MgZrGa<sub>6</sub> (space group P4/mmm, no. 123) / HSE / density of states within about 0.4 eV of the Fermi level: 0.311 states/eV per atom
Pb<sub>3</sub>S<sub>2</sub>Se(010) surface (space group C2/c, no. 15), 12.7 Å film / HSE / computed smallest direct gap: 1.653 eV
Ba2GeBi2 (space group C2/m), (010) surface, 9.2 Å film / HSE / computed smallest direct gap: 0.433 eV
Sc<sub>6</sub>As<sub>5</sub>Te (space group C2/m, no. 12), point defect Te<sub>As</sub><sup>×</sup> (site 1 of 3), 36-atom cell, from the pure elements / r²SCAN / formation energy: 0.62 eV